At the r2SCAN level, Zn<sub>2</sub>LaAuTe<sub>4</sub> [P2/m] (4 GPa) (remark: doubtful: the cells may differ in a second way, such as a distortion that only some of them made, so their differences needn't come from the stated change) shows a cell parameter a of 6.851 Å, a b of 4.156 Å, a lattice parameter c of 7.553 Å, a crystal density of 7.798 g cm⁻³, a nearest-neighbor distance averaged over all atoms of 2.728 Å and a distance from zinc to the closest atom in its first coordination shell of 2.647 Å. At the HSE06 level, TlMgSbBr<sub>6</sub> [P312] (0.5 GPa) shows a V/N of 35 Å³ per atom. At the optB88-vdW level, NbAsP [P2/c] (remark: doubtful: it includes the strain energy of another functional's geometry) shows a formation enthalpy of -0.6 eV per atom. At the r2SCAN level, D019 Ti<sub>3</sub>Sn [P6<sub>3</sub>/mmc] (+2% biaxial strain parallel to (0001)) shows a strain perpendicular to the (0001) plane of -1.260 %. According to HSE06, NiIn<sub>5</sub> [I4/mcm] has an electronic density of states near the Fermi level (within about 0.4 eV) of 0.276 states/eV per atom. According to HISS, YCu2GeP [I4mm] (on the lattice of YRu2GeP) has a calculated electronic band gap of 0.0 eV. At the rVV10 level, C<sub>4</sub>S<sub>6</sub> [P2<sub>1</sub>/c] (3 GPa) shows a hole effective mass (harmonic mean over directions) of 0.946 mₑ. At the r2SCAN level, Ba2IrNiO6 [Fm-3m] (remark: doubtful: the cell isn't fully relaxed) shows a compression modulus of 131 GPa.